Calculated properties

Crystal; Space group; Case; Functional; Remark; Average volume per atom [Å3/atom]
Ag1 Cu1 Fr2 S4 Ti1; No. 21; -1% [010] uniaxial strain; PET-MAD-S 1.6+D3(BJ) (machine-learned potential); -; 27.0
BSi2Bi; I-42d; -; DFT-r2SCAN; -; 19.5
Cu1 In1 La4; No. 123; -; HSE03; doubtful: it relaxed to a cell whose proportions differ from the given one's by over 8%; 32.4
Ti2RhC; P63/mmc; -; MACE-MPA-0 (machine-learned potential); -; 12.8